* O-vacancy defect near the interface of an amorphous La₂O₃ film on amorphous HfO₂, 2.2 Å into the amorphous HfO2 from interface 2, at a site bonded to 4 Hf: TASK (remark: one site in one model; the defect moves or rebonds away from this site; not converged with the cell's size; a lower structure may be missing; the same calculation in HSE06 missed its lab check) Et − Ev (+2/0), a-La₂O₃ 2.99 eV
* interstitial H near the interface of amorphous La2O3 on amorphous SiO2, 3.1 Å into the amorphous La2O3 from interface 1, bonded to 1 La + 1 O at charge +1, bonded to 3 La at charge -1: TASK (remark: one site in one model; the same calculation in HSE06 missed its lab check) Et − Ev (+1/-1), a-La₂O₃ 2.71 eV